DFT results

Ta [Im-3m] / r²SCAN / bulk modulus B: 201 GPa [measured: bulk modulus = 200 GPa (300 K)]